Q: What does rev-vdW-DF2 in Quantum ESPRESSO on VASP's geometries give for a bilayer of boron phosphide on MoSSe (Se-Mo-S from the bottom) midway between AbA Bc and AbA Ca stacking (stacking listed bottom to top, anions in uppercase, layers strained to a common in-plane lattice constant) (remark: not checked against measurements; sensitive to the choice of valence shells)?
A: The energy difference from the AbA Bc stacking is 25.92 meV per unit cell.